Compound & Space group & System & Method & Remark & Result \\
\hline
NbN & P-6m2 & dissolved Ti, rich limits set by the pure elements or spontaneous vacancies, ignoring other compounds & PBEsol on r²SCAN geometries & the same calculation in r2SCAN missed its lab check & activation energy for Nb-vacancy-mediated diffusion at equilibrium under Nb-rich conditions, referenced to the most stable site 6.57 eV; equilibrium Ea for Nb-vacancy-assisted diffusion from the ground-state site, N-rich 3.91 eV \\
Nb2N & P-31m & dissolved Ta, rich limits set by the pure elements or spontaneous vacancies, ignoring other compounds & RPBE on r²SCAN geometries & the same calculation in r2SCAN missed its lab check & activation energy for Nb-vacancy-mediated diffusion at equilibrium under Nb-rich conditions, referenced to the most stable site 5.93 eV; equilibrium Ea for Nb-vacancy-assisted diffusion from the ground-state site, N-rich 4.71 eV \\
NbC & Fm-3m & Zn dissolved, rich limits set by the pure elements or spontaneous vacancies, ignoring other compounds & optB86b-vdW on r²SCAN geometries & the same calculation in r2SCAN missed its lab check; this route is in doubt & activation energy for Nb-vacancy-mediated diffusion at equilibrium under Nb-rich conditions, referenced to the most stable site 7.93 eV; equilibrium Ea for C-vacancy-assisted diffusion from the ground-state site, Nb-rich 3.01 eV; equilibrium Ea for Nb-vacancy-assisted diffusion from the ground-state site, C-rich 7.80 eV; activation energy for C-vacancy-mediated diffusion at equilibrium under C-rich conditions, referenced to the most stable site 3.38 eV \\